Computed values

- magnesium dibromide [R-3m]: HSE06+D3 lowest zone-center optical phonon frequency (negative if imaginary) 92.00 cm-1
- ReFePd [P3m1]: r2SCAN (remark: not the ground state; doubtful) elastic tensor component C13 130.7 GPa, elastic tensor component C33 478.8 GPa, elastic tensor component C44 93.83 GPa, ν (Hill average) 0.306, longitudinal sound speed in the polycrystalline material 5.486 km s⁻¹, S-wave velocity of the polycrystalline material 2.899 km s⁻¹
- HfCdGa2 [P4/mmm]: PBEsol formation energy per atom -0.31 eV atom⁻¹
- dititanium trisulfide [R-3m]: SCAN (remark: doubtful: it includes the strain energy of another functional's geometry) formation energy per atom -1.51 eV atom⁻¹